Computed values

Compound & Space group & System & Functional & Remark & Result \\
\hline
CoCu$_{2}$Pt$_{3}$ & #25 & (110) facet, d$_{slab}$ = 6.5 Å & DFT-HSE06 & doubtful: it includes the strain energy of another functional's geometry & γ$_{surf}$ 1.46 J m⁻² \\
AgCo$_{2}$S$_{4}$ & #141 & substitutional lead on the silver site, site fraction 1/4 & BEEF-vdW & - & energy of substitution -0.06 eV \\
Al$_{2}$Zn$_{13}$ & #166 & neutral vacant zinc site (6-fold site), 30-site supercell & DFT-PBEsol & - & density of electronic states g(E) within roughly 0.4 eV on either side of the Fermi level 0.347 states/eV per atom \\
Hf$_{2}$RuSi$_{2}$ & #12 & (010) facet, d$_{slab}$ = 6.0 Å & DFT-r2SCAN & - & density of electronic states g(E) within roughly 0.2 eV on either side of the Fermi level 0.849 states/eV per atom \\
1T-platinum(IV) selenide & - & - & vdW-DF3-opt2 & doubtful: the average over energy may be far from the value at the Fermi level itself, and can even change the other way & density of electronic states g(E) within roughly 0.4 eV on either side of the Fermi level 0.266 states/eV per atom \\
MoRh$_{4}$ & #87 & (110) facet, d$_{slab}$ = 4.3 Å & rev-vdW-DF2 & - & WF 4.83 eV \\
Mo$_{2}$NbS$_{8}$Ta & #25 & neutral vacant molybdenum site (site 1 of 2), 24-site supercell & rVV10 & - & density of electronic states g(E) within roughly 0.4 eV on either side of the Fermi level 0.715 states/eV per atom \\
Cd$_{8}$S$_{5}$SeTe$_{2}$ & #25 & substitutional manganese on the cadmium site (site 1 of 6), site fraction 1/16 & DFT-PBEsol & - & net spin magnetisation per cell 5 Bohr magnetons; largest local spin magnetic moment μ$_{spin}$ 4.111 Bohr magnetons \\
BaGa$_{2}$Pt & #166 & (11-20) facet, d$_{slab}$ = 6.4 Å & SevenNet-l3i5 (machine-learned potential) & - & γ$_{surf}$ 0.69 J m⁻² \\
CuIrRu8Ni6 & C2/m & - & PET-OMat-S (machine-learned potential) & - & transverse sound velocity v$_{t}$ of the polycrystalline aggregate 3.198 km s⁻¹; θ$_{D}$ from elastic constants 454.4 K \\
Cu3N & Pm-3m & Hf substituting for Cu, 1 in 24 & BEEF-vdW & doubtful & energy of substitution 0.07 eV \\
Pb8S2Te5Se & P2/m & - & DFT-r2SCAN & - & volume 32.0 Å3/atom \\